Calculated properties

- chalcopyrite CuBSe<sub>2</sub>: AFQMC on cohesion (with the RPA's size correction) cohesive energy by AFQMC 3.97 eV per atom, share of the cohesive energy that comes from correlation 47 %
- scandium technetium oxide (Sc<sub>2</sub>TcO<sub>5</sub>) (C2/m, No. 12): DFT-r2SCAN largest atomic moment 1.69 μB, magnetisation 0.37 T
- TlPbBi<sub>2</sub> intermetallic (P-6m2, No. 187): DFT-r2SCAN volume 36.3 Å³/atom
- orthorhombic lithium aluminum diselenide (Pna2₁, orthorhombic): DFT-PBE bulk modulus 36 GPa